Within rVV10, a Zn dopant on an In site (4-fold site) in In<sub>2</sub>Te<sub>3</sub> (space group No. 1) (1 in 14) is found to have a calculated E<sub>gap</sub> (HOMO-LUMO) of 0.000 eV.
Within r2SCAN meta-GGA, a Li dopant on a Hg site (site 2 of 2) in Hg<sub>2</sub>SnSiAs<sub>4</sub> (space group No. 82) (1 in 8) is found to have a calculated E<sub>gap</sub> (HOMO-LUMO) of 0.000 eV.
A Cu dopant on a Mg site in MgLa<sub>2</sub>PtO<sub>6</sub> (space group No. 14) (1 in 4) was studied in DFT (PBEsol), where its calculated E<sub>gap</sub> (HOMO-LUMO) equals 0.000 eV.
Within WC, a Re dopant on a Ca site in Ca<sub>2</sub>Ta<sub>2</sub>O<sub>7</sub> (space group No. 227) (1 in 8) is found to have a calculated E<sub>gap</sub> (HOMO-LUMO) of 0.497 eV.